[HSE06 on r2SCAN geometries] a-InGaZnO₄ (cooling rate 270 K/ps), O atom (bonded to 1 In, 1 Ga and 2 Zn; 2.78 Å from the defect) at an O vacancy (charge 0; the missing O was bonded to 1 In and 2 Ga; nearest metals Ga at 1.7 Å, In at 2.0 Å, Ga at 2.1 Å, Ga at 3.0 Å and Zn at 3.3 Å) (remark: such values missed their lab check; a learned potential made the glass): ¹⁷O QCC (C_Q) = 2.09 MHz
[r2SCAN meta-GGA] amorphous 4:2:3 indium-gallium-zinc oxide, O atom (bonded to 2 In and 1 Ga; 3.21 Å from the defect) at an O vacancy (charge +2; the missing O was bonded to 1 In, 1 Ga and 1 Zn; nearest metals Zn at 2.0 Å, Ga at 2.5 Å, In at 2.5 Å, Zn at 3.2 Å and Ga at 3.6 Å) (remark: such values missed their lab check; a learned potential made the glass): ¹⁷O QCC (C_Q) = 4.39 MHz, EFG asymmetry parameter η = 0.28